tetragonal NaPrO2 in #141 (evaluated at temperature T = 300 K) was studied in DFT-r2SCAN, where its cubic forces at classical thermal displacements percent of harmonic equals 18, its four phonon percent of heat carrying phonons scattering equals 16 and its tunnelling percent of conductivity equals 6.

monoclinic Ba6Te2Se3S in #12 (evaluated at temperature T = 600 K) was studied in r2SCAN+rVV10, where its cubic forces at classical thermal displacements percent of harmonic equals 27, its four phonon percent of heat carrying phonons scattering equals 16 and its tunnelling percent of conductivity equals 15.

Within DFT-r2SCAN, trigonal Ca2SF2 in #164 (evaluated at temperature T = 600 K) is found to have a cubic forces at classical thermal displacements percent of harmonic of 27, a four phonon percent of heat carrying phonons scattering of 19 and a tunnelling percent of conductivity of 14.

Within r2SCAN+U, tetragonal Mn2VO6 in #136 (evaluated at temperature T = 600 K) is found to have a cubic forces at classical thermal displacements percent of harmonic of 19, a four phonon percent of heat carrying phonons scattering of 9 and a tunnelling percent of conductivity of 8.

C49 HfSi2 in Cmcm (at 300 K) was studied in DFT-r2SCAN, where its cubic forces at classical thermal displacements percent of harmonic equals 14, its four phonon percent of heat carrying phonons scattering equals 4 and its tunnelling percent of conductivity equals 1.

orthorhombic SiS2 in #72 (evaluated at temperature T = 600 K) was studied in r2SCAN+rVV10, where its cubic forces at classical thermal displacements percent of harmonic equals 21, its four phonon percent of heat carrying phonons scattering equals 30 and its tunnelling percent of conductivity equals 3.

Cr4SnSe8 in F-43m (at 600 K) was studied in DFT-r2SCAN, where its cubic forces at classical thermal displacements percent of harmonic equals 25, its four phonon percent of heat carrying phonons scattering equals 7 and its tunnelling percent of conductivity equals 5.

monoclinic InSe in #12 (evaluated at temperature T = 600 K) was studied in r2SCAN+rVV10, where its cubic forces at classical thermal displacements percent of harmonic equals 27, its four phonon percent of heat carrying phonons scattering equals 23 and its tunnelling percent of conductivity equals 6.

Within r2SCAN+U, trigonal BiCoRuO6 in #149 (evaluated at temperature T = 600 K) is found to have a cubic forces at classical thermal displacements percent of harmonic of 22, a four phonon percent of heat carrying phonons scattering of 14 and a tunnelling percent of conductivity of 19.

monoclinic Ba2GeTe2S2 in #11 (evaluated at temperature T = 300 K) was studied in r2SCAN+rVV10, where its cubic forces at classical thermal displacements percent of harmonic equals 20, its four phonon percent of heat carrying phonons scattering equals 10 and its tunnelling percent of conductivity equals 7.

rhombohedral Mg2TiSnO6 in #146 (evaluated at temperature T = 300 K) was studied in DFT-r2SCAN, where its cubic forces at classical thermal displacements percent of harmonic equals 14, its four phonon percent of heat carrying phonons scattering equals 3 and its tunnelling percent of conductivity equals 4.

tetragonal CdBeSe2 in #122 (evaluated at temperature T = 300 K) was studied in DFT-r2SCAN, where its cubic forces at classical thermal displacements percent of harmonic equals 20, its four phonon percent of heat carrying phonons scattering equals 11 and its tunnelling percent of conductivity equals 2.